DFT results

1. Ti₅InBi₂ in I4/mcm: r2SCAN+SOC DOS within ~0.4 eV of E_F 0.918 states/eV per atom
2. B2 TiRu, (110)-oriented surface, 10.8 Å film: PET-OMAD-S (machine-learned potential) surface formation energy 2.62 J m-2
3. Ba₂ZnSi₂SO₆ in P1, middle pair: r2SCAN+SOC energy of the pair relative to the two isolated defects -0.068 eV
4. ZrSiP₂ in P1, Te substituting for P (Te_P) (next to 1 Si), 1 in 14: PBEsol DOS within ~0.4 eV of E_F 0.232 states/eV per atom
5. MnFe2Al3 in P4/mmm, (101) surface, 5.4 Å film: PBEsol DOS within ~0.2 eV of E_F 1.029 states/eV per atom, near-E_F spin polarization -34.78 %, maximum site-projected spin moment 2.581 μB
6. LiCdPSe₄ in I4̄: HSE06 E_f -0.59 eV/atom
7. Pt₃Ni₅Ge₃Si₅ in Cm, Ag substituting for Ni (Ag_Ni) (next to 3 Ge, 3 Ni, 1 Pt and 3 Si), 1 in 10: r2SCAN+rVV10 (remark: doubtful: it includes the strain energy of another functional's geometry) ΔE_sub 2.28 eV
8. WMoSe₂Te₂, neutral W-on-Mo antisite defect (W_Mo) in a sheet, 36-atom cell, from the pure elements: PBEsol E_f 0.52 eV
9. Al₄PAsSb₂ in P3m1: EV93 harmonic mean of the directional hole effective masses 0.297 mₑ
10. ZnAl2SeTe3 in P1: PBEsol V/N 28.4 A^3/atom
11. Si₄C₃Ge in Pmn2₁, (100)-oriented surface, 8.0 Å film: r2SCAN+D3(BJ) E_vac − E_VBM 4.96 eV
12. MoSSe in Pmmn, two-dimensional (2D) nanosheet, 4 layers: rVV10 E_vac − E_VBM 5.28 eV
13. Zn3Ta2O8 in C2/c, Zr substituting for Ta, 1 in 4: optB86b-vdW (remark: doubtful: the moment doesn't fit the electron count, so bands are partly filled on this k-mesh) total spin moment m_s of the cell 0.884 μB, maximum site-projected spin moment 0.113 μB
14. Rb₂KAg₃Sb₂ in R3̄m, Na substituting for K (Na_K), 1 in 4: r2SCAN cell length a 6.339 Å, unit cell dimension c 22.93 Å, mean dopant-site bond length (CN = 18) 4.132 Å, ΔV_atom/V_atom -0.746 %
15. MgZnO₂ in P4̄m2, (100)-oriented surface, 4.9 Å film: r2SCAN electron affinity χ 3.24 eV
16. Co₅Te₆ in R3̄, (101̄1)-oriented surface, 10.8 Å film: LDA work function 4.74 eV